## the aqueous cleavage of the Si-O bond of Si(OSiH3)(OH)2-OH (a cluster model of SiO2) by HF2⁻, 3 further explicit waters, etchant at 1 mol/L, associative path
LC-ωPBE-D3(BJ)/SMD//B3LYP-D4 results
remark: this method missed its lab check
Gibbs free energy change from the separated reactants to the product complex at 25 °C: 6.1 kJ/mol

## the aqueous cleavage of the In-O bond of In(OH)2(H2O)-OZn(OH)(H2O)2 (a cluster model of an oxide of In, Ga, Zn or Sn, such as IGZO or ITO) by HF, 3 further explicit waters, etchant at 1 mol/L, a path on which the metal first binds the new group
ωB97M-V/SMD//B3LYP-D4 results
remark: this method missed its lab check; includes the metal's uptake of water; the metal may hold too few waters; forms with a further bridge, which can be much lower, were left out
Gibbs free energy change from the separated reactants to the product complex at 25 °C: -13.2 kJ/mol

## the aqueous cleavage of the Ge-Ge bond of Ge(OH)3-GeH3 (a cluster model of germanium) by HF2⁻, 3 further explicit waters, etchant at 1 mol/L, associative path
r2SCAN-D4/SMD//B3LYP-D4 results
remark: this method missed its lab check
Gibbs free energy change from the separated reactants to the product complex at 25 °C: -14.2 kJ/mol

## the aqueous cleavage of the Ge-H bond of Ge(GeH3)(OH)2-H (a cluster model of germanium) by F⁻, 3 further explicit waters, etchant at 1 mol/L, associative path
r2SCAN-D4/SMD//B3LYP-D4 results
remark: this method missed its lab check
Gibbs free energy change from the separated reactants to the product complex at 25 °C: 2.0 kJ/mol